Calculated properties

Compound & Space group & Case & Functional & Remark & Result \\
\hline
beta-Si3N4 & P63/m & C on Si's site next to interstitial H, charge 0, spin 1/2, about Cs symmetry, nucleus: N with 1 C at 1.47 Å and 2 Si at 1.77 to 1.80 Å, 1.47 Å from the atom with the most spin, mean of 2 alike & DD-PBE0 on HSE06 geometries & this charge is never the stable one; the sign means little, as η is near 1 & C$_Q$(¹⁴N) -3.61 MHz \\
Si2N2O & Cmc21 & C on N's site next to interstitial H, charge -1, spin 1/2, about C1 symmetry, nucleus: N with 3 Si at 1.68 to 1.74 Å, 2.27 Å from the atom with the most spin & r2SCAN on HSE06 geometries & this charge is never the stable one & C$_Q$(¹⁴N) -1.77 MHz; Voronoi spin population of the atom 0.031 electrons \\
w-AlN & - & oxygen on the nitrogen site adjacent to an aluminum vacancy, charge -1, spin 1/2, about C1 symmetry, nucleus: N with 4 Al at 1.89 to 1.90 Å, 2.9 Å from the atom with the most spin & r2SCAN on HSE06 geometries & - & C$_Q$(¹⁴N) -0.07 MHz; Voronoi spin population of the atom 0.043 electrons \\
wurtzite GaN & - & gallium vacancy adjacent to a fluorine interstitial defect, charge -1, spin 1/2, about C1 symmetry, nucleus: N with 3 Ga at 1.91 to 1.93 Å, with the most spin & r2SCAN on HSE06 geometries & - & C$_Q$(¹⁴N) 3.50 MHz; Voronoi spin population of the atom 0.784 electrons \\